crystal, symmetry, case, theory, "near-Fermi-level density of states (DOS, window half-width ≈ 0.4 eV) [states/eV per atom]"
BaGa3Al4, P4/mmm, "neutral H interstitial, 32-atom cell", HSE06, 0.199
BaSrCa2Pt, P2/m, "La substituting for Ca, 1 in 12", MGGAC, 0.706
La2Pd4InSi3, "P-4m2, no. 115", -, r²SCAN+SOC, 0.530
CaLaPt2Ni6B2, "P6/mmm, no. 191", "neutral La_{Pt}, simulation box of 36 atoms", r2SCAN, 0.390